DFT results

GGA-PBEsol predicts that a neutral selenium antisite on the arsenic site (Se_As) (site 3 of 3) in Sc6As5Se in C2/m, no. 12 (36 atoms per supercell) has a DOS within ~0.4 eV of EF of 0.251 states/eV per atom.

HSE06 hybrid DFT predicts that substitutional lead on the indium site (Pb_In) in AgInPtO4 in Imma, no. 74 (on 1 of 4 sublattice sites) (remark: doubtful) has a total magnetization of the cell of 1 μB.

HSE06 hybrid DFT gives a (010) slab of Pd2B in Pnnm, no. 58 (film 10.2 angstroms in thickness) a DOS within ~0.2 eV of EF of 0.208 states/eV per atom.

HSE06 hybrid DFT predicts that NbTi3O8 in C2/m, no. 12 has a DOS within ~0.4 eV of EF of 0.396 states/eV per atom.

GGA-PBEsol gives a (100) slab of NpNi2Ge2 in I4/mmm, no. 139 (film 6.0 angstroms in thickness) (remark: not the ground state; doubtful) a DOS within ~0.2 eV of EF of 1.965 states/eV per atom and a spin polarization near the Fermi level of 67.07 %.

MS2 gives substitutional nitrogen on the carbon site (N_C) (site 2 of 3) in TiTa2V3C3 in P3m1, no. 156 (N doping level: 16.7%) a DOS within ~0.4 eV of EF of 0.498 states/eV per atom.

HSE06 hybrid DFT gives a (001) surface slab of HfIn2 (with a thickness of about 13 Å) a workfunction of 3.86 eV.

optB86b-vdW predicts that the (0001) surface of Ir2CoAl4 in R-3m (13.3 Å film) has a DOS within ~0.2 eV of EF of 0.513 states/eV per atom.

r2SCAN+SOC predicts that a neutral gold vacancy (V_Au) (next to 1 Au, 4 Cu, 4 Sb and 1 Sn) in Au2Cu2SnSb in I4mm, no. 107 (30-site supercell, all Δμ = 0 relative to the elemental phases) (remark: doubtful: it includes the strain energy of another functional's geometry) has an energy of formation of 0.68 eV.

mBEEF predicts that W16Ge4GaSi27 in I4mm, no. 107 has a DOS within ~0.4 eV of EF of 0.164 states/eV per atom.

GGA-PBEsol predicts that a neutral zirconium vacancy (V_Zr) (17-fold site) in Zr5Sn3C in P63/mcm, no. 193 (36 atoms per supercell) (remark: doubtful: the average over energy may be far from the value at the Fermi level itself, and can even change the other way) has a DOS within ~0.4 eV of EF of 0.591 states/eV per atom.

TASK predicts that a (100) slab of Ag4Al in I4/m, no. 87 (film 9.5 angstroms in thickness) has a workfunction of 3.45 eV.

HISS predicts that a (010) slab of Y4N2S2Se in C2/m, no. 12 (film 7.6 angstroms in thickness) (remark: doubtful: it includes the strain energy of another functional's geometry) has a surface energy of 1.21 J/m^2.

HSE12 gives a neutral Pt vacancy (6-fold site) in La3Rh2Pt7 in C2/m (36-atom cell) a DOS within ~0.4 eV of EF of 0.461 states/eV per atom.

r2SCAN meta-GGA predicts that AgGaP2Se4S2 in C2, no. 5 has a direction-averaged hole mass mh (harmonic mean) of 1.026 m_e and a median ħω of optical transitions of 5.153 eV.

r2SCAN meta-GGA gives a neutral arsenic vacancy (V_As) in Ti2NAs in R3m, no. 160 (28 atoms per supercell) an average nearest-neighbor outward relaxation at the defect site of 0.021 Å and a greatest distance moved by any host atom of 0.108 Å.

r2SCAN+D3(BJ) predicts that a nanosheet of Nb3VTe8 in R-3m, no. 166 (1-layer slab) (remark: not the ground state) has a formation energy from the elements of -0.39 eV/atom.

BEEF-vdW gives a neutral tin antisite on the cobalt site (Sn_Co) in La5CoSn in P4/mmm, no. 123 (28 atoms per supercell) a DOS within ~0.4 eV of EF of 1.161 states/eV per atom.

r2SCAN meta-GGA predicts that substitutional molybdenum on the chromium site (Mo_Cr) in CaCrNiAs2 in I-4m2, no. 119 (on 1 of 5 sublattice sites) (remark: doubtful) has an energy of substitution of 0.28 eV.

HSE06 hybrid DFT predicts that the (10-10) surface of Mg3La3Pd2In in P-62m (13.0 Å film) (remark: doubtful: it includes the strain energy of another functional's geometry) has a surface energy of 0.99 J/m^2.

GGA-PBEsol predicts that a (100) slab of RbKPtTe2 in Imm2, no. 44 (film 10.0 angstroms in thickness) has a calculated energy band gap of 0.00 eV.

HSE06 hybrid DFT predicts that a neutral Ru vacancy (next to 3 Mo, 8 Ru and 1 W) in WMo3Ru12 in P-6m2 (48-atom cell) has a DOS within ~0.4 eV of EF of 0.781 states/eV per atom.

DFT-LDA predicts that Cd2Si2PAs3 in C2, no. 5 has a direction-averaged hole mass mh (harmonic mean) of 0.149 m_e.

r2SCAN meta-GGA gives a (11-20) slab of Fe3Ga2 in R-3m, no. 166 (film 8.1 angstroms in thickness) a calculated energy band gap of 0.00 eV.